compound & space group & case & functional & result \\
\hline
CoAgGe$_{2}$ & No. 31 & - & DFT-PBEsol & cell parameter a 3.372 Å; unit cell dimension b 5.802 Å; c 6.201 Å; calculated density 8.541 g/cc; average nearest-neighbor distance 2.409 Å; minimum first-shell coordination distance d$_{min}$ of Ag 2.454 Å \\
Rb$_{2}$Cr$_{4}$O$_{9}$ & No. 84 & - & PBE+U & cell parameter a 5.820 Å; c 14.77 Å \\
CsCdClI2 & Pmmm & +0.5% biaxial strain in the (010) plane & DFT-PBE & cell parameter a 4.509 Å; unit cell dimension b 5.258 Å; c 8.300 Å; calculated density 4.511 g/cc; average nearest-neighbor distance 3.086 Å; minimum first-shell coordination distance d$_{min}$ of Cs 4.033 Å \\
BaCoInF7 & C2/c & - & PBE+U & cell parameter a 9.777 Å; unit cell dimension b 9.756 Å; c 7.869 Å; interaxial angle β in the conventional cell 127.8 degrees \\
ordered Ta$_{0.5}$Nb$_{0.5}$C & No. 123 & at 10 GPa & DFT (r2SCAN) & cell parameter a 3.134 Å; c 4.431 Å; calculated density 11.37 g/cc; average nearest-neighbor distance 2.215 Å; minimum first-shell coordination distance d$_{min}$ of C 2.215 Å; maximum first-shell C–neighbour separation r$_{max}$ 2.216 Å \\
PbSrHf$_{2}$O$_{6}$ & No. 25 & - & DFT-PBE & cell parameter a 4.148 Å; unit cell dimension b 8.319 Å; c 4.213 Å; calculated density 8.543 g/cc; average nearest-neighbor distance 2.166 Å \\
Sc3AlN4 & C2/m & -1.6% biaxial strain in the (001) plane & DFT-PBEsol & cell parameter a 10.07 Å; unit cell dimension b 3.043 Å; c 5.421 Å; calculated density 4.411 g/cc; average nearest-neighbor distance 2.129 Å; minimum first-shell coordination distance d$_{min}$ of Sc 2.156 Å \\
TaSiC2 & P3m1 & -1.2% biaxial strain in the (0001) plane & DFT-PBEsol & cell parameter a 3.155 Å; c 16.59 Å; calculated density 8.119 g/cc; average nearest-neighbor distance 1.951 Å; minimum first-shell coordination distance d$_{min}$ of C 1.894 Å; maximum first-shell C–neighbour separation r$_{max}$ 2.144 Å \\